Computed values

Compound & Symmetry & Case & Theory & Atomic volume [Å³/atom] \\
\hline
CaPb2Zr3O9 & Amm2 & -1% uniaxial strain along [010] & MACE-MPA-0 (machine-learned potential) & 15.1 \\